Simulation summary

With DFT-r2SCAN, we obtain for Au2PtIn in I-4m2 a resistivity–mean free path product along the worst axis of 14.5 ×10⁻¹⁶ Ω m².
With r²SCAN+U+rVV10, we obtain for Sn2VCl6 in P2_1/c a largest sphere-integrated spin magnetic moment of 2.46 μB, an average spin splitting within 1 eV below the valence band maximum of 0.003 eV, a mean spin splitting ⟨ΔE_s⟩ of the empty bands (lowest 1 eV) of 0.018 eV and an energy of the lowest competing magnetic order relative to the lowest altermagnetic order of 0.1 meV per magnetic atom.
With r²SCAN shifted to the HSE06 gap, we obtain for Na2CeTeO6 in R-3 a direct absorption onset at α = 1 μm⁻¹ of 3.88 eV, a calculated absorption edge offset above E_g of 0.19 eV, a direct absorption onset at α = 10 μm⁻¹ of 4.09 eV, a direct optical absorption coefficient α at λ = 589 nm of 0.00 per μm and a limiting efficiency of a 0.5-micrometre-thick solar cell based on the direct absorption spectrum of 0.1 %.
Calculations on RbMgBO3 in P2_13 with DFT-r2SCAN yield a B/G ratio of 2.26, a longitudinal acoustic velocity of 5.41 km s⁻¹, a shear sound velocity of 2.85 km s⁻¹, a mean sound speed of 3.19 km s⁻¹, a Debye temperature θ_D of 395 K and a minimum lattice thermal conductivity κ_min of 1.1 W/mK.